Simulation summary

Task: estimate the r²SCAN result for a Zn atom (bonded to 4 O; 3.04 Å from the defect) at interstitial H (charge +1; as a hydroxyl; nearest metals In at 2.6 Å, In at 2.7 Å, Zn at 2.7 Å, Zn at 2.8 Å and Zn at 3.0 Å) in amorphous In-Ga-Zn oxide (In:Ga:Zn = 2:1:2) (remark: not checked against measurements; a learned potential made the glass; without the cell's charged background, about 0.2 eV higher per unit of positive charge; with the core hole its sign may differ).
Answer: Zn 1s BE shift (initial state only) vs. mean Zn BE of the defect-free film 0.14 eV and Zn 1s binding energy shift without final-state effects, relative to the same atom in the absence of the defect 0.04 eV

Q: What does r²SCAN + Landauer transport give for the Σ13 (431)[-111] symmetric tilt grain boundary in bcc Mo (remark: this method missed its lab check; may not be converged)?
A: The resistance–area product (RA) is 0.805 fΩ m², the mean electron reflection probability is 48.7 % and the Landauer conductance per unit area is 0.6055 ×10¹⁵ S/m².

Q: What does r²SCAN+rVV10 give for an O vacancy near the interface of SiO2 deposited on the polar faces of Al0.25Ga0.75N (1.0 Å into the amorphous SiO2 from interface 1, the metal face, (0001), of Al0.25Ga0.75N against SiO2, total charge 0, reaction: the O vacancy + H2 → 2 H on its cations) (remark: one path at one site in one model; not checked against measurements)?
A: The TS energy referenced to the separated reactants, neutral site and gas-phase H2 is 0.87 eV and the energy change from the isolated neutral site and gaseous H2 to the final state is -0.44 eV.

Q: What does HSE give for the Σ17 (334)/[1-10] symmetric tilt GB in B1-MgO (remark: not checked against measurements)?
A: The work of separation of the interface is 2.82 J/m^2.

Q: What does r²SCAN give for H interstitial in amorphous In-Ga-Zn-O (In:Ga:Zn = 5:1:6) (model 3 (162 atoms/cell), Fermi level at EC, reservoir ½H2) (remark: a learned potential made the glass; the activation energy is too high, to judge by measurements)?
A: The sum of the lowest formation energy and the long-range migration barrier, charge +1 is -0.26 eV.

Task: estimate the r²SCAN+rVV10 result for coherently strained Pb on Zr(0001) (2-monolayer film) (remark: the slab's magnetism may be an artefact).
Answer: work function (WF) 3.56 eV, shortest adlayer–Zr(substrate) interatomic distance, first adlayer 3.17 Å and magnitude of the topmost atomic layer's Hirshfeld magnetic moment per atom (spin only) 0.00 μ_B

Task: estimate the HISS result for Sn_Ga + H near the interface of amorphous Al2O3 on amorphous InGa3Zn2O8 (0.7 Å into the a-InGa3Zn2O8 from interface 1) (remark: one site in one model; the glass itself may hold the carrier; an unsure charge correction; the same calculation in HSE06 missed its lab check).
Answer: (+2/0) charge transition level above the VBM of amorphous InGa3Zn2O8 3.39 eV

Q: What does DFT-LDA give for polar orthorhombic (Pca21) Hf0.5Zr0.5O2 with La on 6.25% of the cation sites and compensating vacancies on 1.56% of the O sites ((001) film with εxx = εyy = 0% in the film plane, one Hf15Zr15La2O63 SQS supercell, homogeneous reversal via space group Pbcm, O atoms traversing the cation planes) (remark: not checked against measurements)?
A: The ferroelectric switching barrier is 138.5 meV per formula unit, the energy of the switched state relative to the initial state, with the dopant sites unchanged is 4.5 meV per formula unit and the ½ΔP on switching, c-axis component is 65.7 μC cm⁻².